DFT results

rev-vdW-DF2 gives solid Ga2(C2H4S2)2(Me)2 (C2H4S2 has SMILES [S-]CC[S-]) (molecular crystal, space group P-1, 1 formula unit per primitive cell) a density of 1.994 g/cm^3 and a wavenumber of the softest optical mode at Γ of 48 cm^-1.
r2SCAN+rVV10 gives wurtzite GaN containing 8.33 at.% lutetium relative to total cations ((0001) film, biaxial strain ε = -1%, one quasi-random cation arrangement in a Ga$_{44}$Lu$_{4}$N$_{48}$ cell) a density of 6.660 g/cm^3, an effective IR-active phonon frequency for E ⊥ c of 557 cm^-1 and an effective IR-active phonon frequency for E ∥ c of 523 cm^-1.
r2SCAN+rVV10 predicts that polar orthorhombic (Pca21) Hf$_{0.5}$Zr$_{0.5}$O$_{2}$ with Ce on 6.25% of the cation sites ((111) film, biaxial strain ε = -2%, one quasi-random cation arrangement in a Hf$_{15}$Zr$_{15}$Ce$_{2}$O$_{64}$ cell) has a density of 8.349 g/cm^3 and an effective polar phonon frequency of 313 cm^-1.
DFT (PBEsol) predicts that Al randomly substituted for Ir in iridium [Fm-3m] (concentration of 5.8 per 100 host sites) has a density of 21.6 g/cm^3 and a ΔV/V$_{0}$ vs. the defect-free crystal with equal site count (uncertainty ≥ 0.5 percentage points) of -0.2 %.